compound	symmetry	theory	theoretical fundamental gap including spin–orbit effects [eV]	calculated density [g cm⁻³]	energy relative to competing phases [meV per atom]
PdTi7Si16O48	P1	r2SCANh	2.29	3.29	85